DFT results

nitratine (sodium nitrate) (R3̄c, rhombohedral), +1% uniaxial strain along [11-20] by PBEsol => mean electron mass 2.43 m_e
Li2CdSb (Fm-3m) by PET-MAD-S 1.6 (machine-learned potential) => volume 19.4 Å³/atom
rhombohedral GaAsP₂S₆ (R3, rhombohedral), on the lattice of GaAsP2Se6 by r²SCAN+rVV10 => lowest optical phonon at the zone centre (negative if imaginary) -61.94 cm⁻¹
TaWAs4 (Cmmm) by PBE => calculated band gap 0.00 eV
monoclinic SnSi₁₁ (Cm, monoclinic), on the lattice of GeSi11 by GFN1-xTB (tight binding) => calculated band gap 0.39 eV
rhombohedral Li₂SbBiO₆ (R3, rhombohedral) by PBEsol => density 6.136 g/cm³, mean distance to the nearest neighbour 2.032 Å, lattice constant a 5.349 Å, lattice constant c 14.44 Å, mean distance from the Sb site to its 6 nearest neighbours 2.012 Å
orthorhombic RuIr₂NbO₈ (Cmm2, orthorhombic), +1.6% uniaxial strain along [001] by PBE => volume 11.2 Å³/atom
Li2MnCoP2 (P-4m2) by PBEsol => energy of formation -0.68 eV/atom